First-principles data

amorphous SiO2 with 4.1 OH per nm², band of the Hf-O stretch of OH bonded to Hf (the higher in wavenumber of 2 such; one mode per cell) at the reacting site after the step O-H* + O-Hf(OH)3* → (O)2Hf(OH)2* + H2O (earlier: HfCl4 binds at O-H and loses Cl as HCl, then H2O replaces the grafted group's Cl with OH, releasing HCl (three times)), 1.5 nm² cell by DFT (PBEsol) (remark: one small patch, and a learned potential made the glass; the product may have lower forms) => average bond length for the stretching mode 1.902 angstrom